Calculated properties

At the r²SCAN+rVV10 level, Th2NiPtSn2 [P-4m2] shows an E_f of -0.94 eV atom⁻¹. At the DFT (r2SCAN) level, AlTi2O5 [#63] shows an E_f of -3.25 eV atom⁻¹.